wurtzite GaN (space group P63mc), Sn on Ga's site next to a vacancy of N, net spin 0 μB at charge +2 and 1 μB at charge +1
functional: DD-r2SCAN + one-dimensional multiphonon theory with HSE06 coupling
remark: from an extrapolated curve; such values missed their lab check badly, and real capture can be far faster
electron trapping cross-section at 300 K, direct multiphonon mechanism, trap charge +2 before capture: 1.1e-14 cm²